Crystal, System, Method, Remark, "Core-level Cu 2p3/2 binding energy (from the Fermi level, calibrated to one measured line) [eV]", Core-level Cu 2p3/2 binding-energy shift (relative to the substrate's own line) [eV], Initial-state part of the Cu 2p3/2 shift (relative to the substrate's own line) [eV], Final-state (screening) part of the Cu 2p3/2 shift (relative to the substrate's own line) [eV]
adsorbate-free Cu (111) facet, "surface Cu atom (bonded to 9 Cu, and to I of the adsorbate; level with the adsorbate-free surface's top heavy atom; one of 3 alike) beside reacted HI (split into I (on Cu) and H (on Cu)), coverage = 1.14/nm2", r2SCAN ΔSCF on r2SCAN+rVV10 geometries, "its lab check passed, but had no case like this; other products may be lower", 932.70, -0.10, -0.22, 0.12